Computed values

r2SCAN+rVV10 run on hexagonal La2O3(0001) hydroxylated to 10.0 OH/nm², reaction O-AlEt2* + H2O → O-AlEt(OH)* + C2H6 (co-reactant's ligand exchange; following O-H* + AlEt3 → O-AlEt2* + C2H6; the grafted Al is bonded to one O and one OH of the surface), cell cross-section 1.20 nm² parallel to the surface (remark: the saddle covers only a later part of the step) finished: lower bound on the transition state's imaginary frequency = 161 cm-1
r2SCAN+rVV10 run on Si(111) with a monolayer of H (one on each outermost Si atom), etch step (*Si)2SiBr2 → the surface without it + SiBr2(g) (SiBr2 leaving; once the site has reacted with 1 HBr), computational cell spanning 1.15 nm² in the surface plane (remark: the saddle may be that of another motion; so low a frequency is only rough) finished: lower bound on the transition state's imaginary frequency = 23 cm-1
r2SCAN+rVV10 run on α-cristobalite SiO2(101) with 4.9 single silanols per nm², etch step (*CH2)Si(CH3)3 + HF(g) + NH3(g) → *CH3 + NH3(g) + SiF(CH3)3(g) (HF breaking the last Si-C back bond, with NH3 as the proton's relay), 1.63 nm² cell (remark: the saddle covers only part of the step) finished: lower bound on the transition state's imaginary frequency = 1143 cm-1